Computed values

1. MoReS4 in Pm, sheet, 1 layer: GGA-PBE workfunction 4.5 eV
2. MgFe2O3(001) surface in I4/mmm, #139, 19.3 Å slab: GGA-PBE workfunction 3.3 eV
3. FeCo2Ni2, thin (100)-oriented layer, film thickness ~11 Å, plane indexed on the ordered lattice, Pt replacing the outermost Co atoms: r²SCAN workfunction 5.2 eV
4. Re3Co, thin (10-10)-oriented layer, ≈9-Å-thick layer: WC workfunction 4.6 eV
5. TiSnSe in P3m1, (11-20) surface, 5.0 Å film: GGA-PBE workfunction 4.0 eV
6. CoNi3B2(110) surface in Fmm2, #42, 5.4 Å slab: WC (remark: doubtful) workfunction 4.7 eV
7. WP(11-20) surface in P-6m2, #187, 6.4 Å slab: GGA-PBEsol workfunction 4.7 eV
8. YTaSi2 in Pmc21, (010) surface, 15.9 Å film: r²SCAN workfunction 3.2 eV
9. MnP-type ZrTe(010) surface in Pnma, #62, 3.7 Å slab: GGA-PBEsol workfunction 3.9 eV
10. tetragonal LaC2 in I4/mmm, (110) surface, 14.0 Å film: r²SCAN workfunction 2.2 eV
11. CoPd in Pmmn, (100) surface, 7.9 Å film: optB88-vdW workfunction 4.5 eV
12. HfTa in R-3m, (11-20) surface, 6.1 Å film: r²SCAN workfunction 3.3 eV